| formula | symmetry | method | remark | net moment [μB/atom] |
|---|---|---|---|---|
| NpI3 | P6_3/m, No. 176 | PBEsol+U | not the ground state | 1.00 |